Computed values

Compound, Space group, Theory, ε_misfit (best symmetry-preserving match on diamond(001)) [%], Area of the smallest commensurate cell on diamond(001) with at most 2% strain [Å²], Epitaxial strain on diamond (001) (best simple symmetry-preserving lattice match) [%], Misfit strain for the best simple match to diamond(001) [%]
HfTiN2, "P4/mmm, no. 123", DFT-r2SCAN, 14.3, 95, 14.3, 14.3
ZrNbGe, I4/mmm, DFT-r2SCAN, 7.9, 120, 7.9, 7.9